| Compound | Space group | Functional | Distance to the next valence band [eV] |
|---|---|---|---|
| Ac(CN2)F | P21/m | r²SCAN | 0.06 |
| K₂Ru(NO)(NO₂)₂Cl₃ | P2₁/m, #11 | r²SCAN | 0.00 |